First-principles data

interstitial H atom in the vicinity of the a-SiO₂/a-InGaZnO₄ interface, 6.0 Å into the amorphous InGaZnO4 from interface 2, bonded to 1 O at charge +1, bonded to 1 In + 1 Zn at charge -1 by DFT-HSE06 (remark: one site in one model; one charge is only metastable; not converged with the cell's size; this method missed its lab check) => (+1/-1) charge transition level above the a-InGaZnO₄ VBM 3.68 eV, depth of the (+1/-1) defect level below the conduction band edge of amorphous InGaZnO₄ -1.05 eV, (+1/-1) charge transition level above the a-SiO₂ VBM 4.86 eV, depth of the (+1/-1) defect level below the conduction band edge of amorphous SiO₂ 2.62 eV
oxygen-vacancy–nitrogen complex near the interface of an amorphous Al₂O₃ film on amorphous InGaZnO₄, 1.4 Å into the amorphous Al2O3 from interface 2 by DFT-HSE06 (remark: one site in one model; includes a wider rearrangement of the stack; this method missed its lab check) => (+3/0) charge transition level above the a-InGaZnO₄ VBM 1.32 eV